| crystal | space group | theory | permittivity at 633 nm (ε1) | permittivity at 633 nm (ε2) |
|---|---|---|---|---|
| Sc6SbAs2Se3 | C2/m | DFT-r2SCAN | 5.6 | 6.7 |
| Sc3NiRh | P21/m | DFT-r2SCAN | -0.87 | 19 |